Computed values

Compound & System & Method & Remark & Result \\
\hline
amorphous Ni₅₀Ta₅₀ with one Ni atom replaced by V & mean over sites & RPBE on r²SCAN geometries & not checked against measurements; a learned potential made the glass; only 2 sites gave a value; sites were chosen for an easy hop of the host's atom & binding energy of the solute–V_Ni pair at neighbouring sites (positive = bound) 0.04 eV \\
Ni-site B in amorphous Ni₅₅W₄₅ & mean over sites & PBEsol on r²SCAN geometries & not checked against measurements; a learned potential made the glass; some hops differ from the host atom's; only 2 sites gave a value; sites were chosen for an easy hop of the host's atom & binding energy of the solute–V_Ni pair at neighbouring sites (positive = bound) 0.16 eV \\
Ni-site B in amorphous Ni₅₀Zr₅₀ & mean over sites & PBEsol on r²SCAN geometries & not checked against measurements; a learned potential made the glass; only 2 sites gave a value; sites were chosen for an easy hop of the host's atom & binding energy of the solute–V_Ni pair at neighbouring sites (positive = bound) 0.12 eV; Em into a neighbouring V_Ni 1.04 eV \\
B on Ni's site in amorphous Ni60Nb40 & mean over sites & r²SCAN & not checked against measurements; a learned potential made the glass; some hops differ from the host atom's; only 2 sites gave a value; sites were chosen for an easy hop of the host's atom & binding energy of the solute–V_Ni pair at neighbouring sites (positive = bound) 0.14 eV \\
amorphous Ni₅₅W₄₅ with one Ni atom replaced by V & mean over sites & PBEsol on r²SCAN geometries & not checked against measurements; a learned potential made the glass; only 2 sites gave a value; sites were chosen for an easy hop of the host's atom & binding energy of the solute–V_Ni pair at neighbouring sites (positive = bound) -0.11 eV \\
Ni-site Ge in amorphous Ni₆₀Nb₄₀ & mean over sites & r²SCAN & not checked against measurements; a learned potential made the glass; only 2 sites gave a value; sites were chosen for an easy hop of the host's atom & binding energy of the solute–V_Ni pair at neighbouring sites (positive = bound) 0.22 eV; Em into a neighbouring V_Ni 0.20 eV \\